Calculated properties

According to r²SCAN+rVV10, a single Cu adatom on W(110) with Zn in a quarter of its top layer (remark: the added element's arrangement is assumed) has a nearest-neighbour distance to Zn at the preferred adsorption site of 2.35 Å.